Calculated properties

TASK gives MnO8Sc2Te [Cmmm] (spins ferromagnetic) an onset of strong absorption (10 per μm) of 2.847 eV, a reflectance at 589 nm of 16.83 %, a refractive index at 589 nm of 2.365, an extinction coefficient at 589 nm of 0.228, a refractive index at 193 nm of 1.924 and an extinction coefficient at 193 nm of 0.611.
r2SCAN+SOC gives AuInSb [I4mm] a formation energy of 0.10 eV/atom.
GGA-PBEsol gives Au4Bi4Cu [I-42m] (at 4 GPa) a density of states within about 0.2 eV of the Fermi level of 0.448 states/eV per atom.
GGA-PBEsol predicts that Pd5Al [Cmmm] (remark: without LO-TO splitting) has a highest zone-center phonon of 246 cm-1.
LDA gives K4N8Nb3Ta [P-4] (remark: doubtful: it includes the strain energy of another functional's geometry) a formation energy of -1.08 eV/atom.
EV93 gives Mn3Ge [P63/mmc] (+2.4% uniaxial strain along [1-100]) a magnetic moment of 1.23 μB/atom. Experimentally, unstrained Mn3Ge (D0_22, I4/mmm) has a saturation moment per atom of 0.23 μB (298 K, composition Mn3.4Ge).
B3PW91 predicts that Cl5Rb2Tl [I4mm] (on the lattice of Cs2TlCl5) has a calculated band gap of 3.94 eV.
r²SCAN predicts that BiCu6SbSe8 [Amm2] (+3.6% biaxial strain in the (001) plane) has a lattice constant a of 8.434 Å, a lattice constant b of 8.344 Å, a lattice constant c of 10.70 Å, a density of 5.928 g/cm³, a mean distance to the nearest neighbour of 2.443 Å and a shortest distance from Sb to its first shell of neighbours of 2.661 Å.